DFT results

Crystal, Case, Method, Remark, Result
the reaction CHCCHCHCC* → CCCHCHCC* + H* on Rh(100), -, r²SCAN+rVV10//rev-vdW-DF2, the same calculation in rev-vdW-DF2 missed its lab check, activation barrier from the adsorbed reactant 0.75 eV
the reaction CH3* → CH2* + H* on Ir(100), -, rev-vdW-DF2, this method missed its lab check, activation barrier from the adsorbed reactant 0.13 eV
reaction Ru(hfac)2(CO)2* → Ru(hfac)2(CO)* + CO* on Ru(0001) precovered with 3.8 NH per nm², "1.59 nm² cell, hfac: hexafluoroacetylacetonate", optB88-vdW//rev-vdW-DF2, the same calculation in rev-vdW-DF2 missed its lab check on clean surfaces' barriers, "activation barrier from the adsorbed reactant 0.01 eV; energy of the transition state less that on the clean surface, both relative to the gas 0.20 eV"
chd* → cyclo[CH₂CHCHCHCHCH]* + H* on Mo(110) with 3.6 N(CH₃)₂ nm⁻² preadsorbed, "1.12 nm² cell, chd: 1,3-cyclohexadiene", RPBE//rev-vdW-DF2, "the layer rearranges into a higher form than its reference, and a lower one may exist; the reactant is unbound in this method, so this means little", activation barrier from the adsorbed reactant 0.33 eV